First-principles data

[DFT (PBEsol)] Sr4IrS6 (strontium iridium sulfide) [R-3c]: formation enthalpy = -1.60 eV atom⁻¹
[r2SCAN meta-GGA] rhombohedral NbNaO3 [R3c]: average high-frequency dielectric constant = 4.774, directionally averaged long-wavelength refractive index = 2.185, n_e − n_o = -0.080
[DFT (PBEsol)] Ga2In2PSb3 [R-3m]: density of states within about 0.2 eV of the Fermi energy = 0.451 states/eV per atom, G_VRH = 25.70 GPa, Young's modulus (Voigt–Reuss–Hill average) = 68.05 GPa, single-crystal elastic constant C11 = 100.5 GPa, single-crystal elastic constant C12 = 39.24 GPa, single-crystal elastic constant C13 = 52.86 GPa
[r2SCAN meta-GGA] ScIn6GaN8 (scandium indium gallium nitride) [C2/m], neutral point defect Ga_In (site 2 of 3), 32-atom cell: average nearest-neighbor outward relaxation at the defect site = -0.068 Å
[SCAN] Ba4C2N4Br2ICl [P1] (remark: doubtful: it includes the strain energy of another functional's geometry): ΔE_mix vs. Cm Ba2CN2BrI and Cm Ba2CN2BrCl = 4.417 meV per atom
[r2SCAN+rVV10] GeO [Pca2_1], point defect Br_O, 1 in 16: cell length a = 5.281 Å, b lattice parameter = 5.416 Å, lattice parameter c = 4.788 Å, mean dopant-site bond length (CN = 3) = 2.799 Å, atomic volume change ΔΩ/Ω_0 = 8.468 %
[DFT (PBEsol)] GaSr2SbP [P2_1/m], (010) slab, 8.8 Å film: ionisation energy = 3.86 eV
[r2SCAN meta-GGA] Ti2RhSi2 (titanium rhodium silicide) [P4/mbm], point defect As_Si, 1 in 12: cell length a = 6.120 Å, lattice parameter c = 3.894 Å, mean dopant-site bond length (CN = 9) = 2.593 Å, atomic volume change ΔΩ/Ω_0 = 0.453 %
[PET-OMat-S (machine-learned potential)] SnHf4C2Se [P-6m2]: bulk modulus B_0 = 144 GPa
[HSE06 hybrid DFT] Ga4NAs2Sb [I-42m]: calculated largest spacing between adjacent energy levels near the Fermi level = 1.017 eV, calculated highest occupied to lowest unoccupied eigenvalue gap = 1.017 eV
[r2SCAN+rVV10] YRuP (yttrium ruthenium phosphide) [P-62m], point defect Ni_Ru, 1 in 9: substitution energy = 0.47 eV
[r2SCAN meta-GGA] ordered Sn0.5Ge0.5Se2 [C2/c], freestanding sheet, 2 layers: conduction band minimum below the vacuum level = 5.54 eV
[HSE06 hybrid DFT] Ca4Al6O13 (calcium aluminum oxide) [I-43m], point defect Cu_Ca, 1 in 8 (remark: doubtful: it includes the strain energy of another functional's geometry): substitution energy = 6.53 eV
[HSEsol] LaAlGe [P63/mmc] (remark: doubtful): density of states within about 0.4 eV of the Fermi energy = 0.269 states/eV per atom
[HSE06 hybrid DFT] TaCo2Al [Fm-3m], (110) surface, 8.3 Å film (remark: doubtful: it includes the strain energy of another functional's geometry): surface formation energy = 2.77 J/m^2
[r2SCAN meta-GGA] ordered Sn1.5Si0.5C [P1]: volume = 19.4 Å³/atom
[DFT (PBEsol)] Mo-Co compound Mo15Co [Pm-3m], neutral point defect Co_Mo (site 1 of 4), 32-atom cell: average nearest-neighbor outward relaxation at the defect site = 0.007 Å, maximum displacement of a host atom from its unrelaxed position = 0.047 Å
[optB88-vdW] NbPd2 [Immm], Bi substituting for Nb, 1 in 9: density of states within about 0.4 eV of the Fermi energy = 0.682 states/eV per atom
[DFT (PBEsol)] Ba-La compound BaLa4 [I4/mmm]: wavenumber of the lowest-lying optical phonon at the Brillouin zone centre (negative if imaginary) = 39.64 cm-1
[DFT (PBEsol)] Lu5Sc3C6 (lutetium scandium carbide) [P1]: longitudinal wave velocity of the polycrystalline aggregate = 4.526 km s⁻¹, transverse elastic wave velocity in the polycrystal = 2.488 km s⁻¹, Debye temperature derived from elastic moduli = 339.5 K
[DFT (PBEsol)] Mg-Pt compound Mg3Pt7 [C2/m], (100) slab, 13.9 Å film: surface formation energy = 1.63 J/m^2
[DFT-LDA] HgCd3SSe3 [Amm2] (remark: doubtful: it includes the strain energy of another functional's geometry): ΔE_mix vs. Amm2 Cd4SSe3 and Amm2 Hg4SSe3 = 5.590 meV per atom
[v2-sregTM] alpha-MoB2 [P6/mmm]: density of states within about 0.4 eV of the Fermi energy = 0.493 states/eV per atom
[PET-OMAD-S (machine-learned potential)] Au3SnSb2 (gold tin antimonide) [I4/mmm], point defect Bi_Sn, 1 in 5: substitution energy = 0.26 eV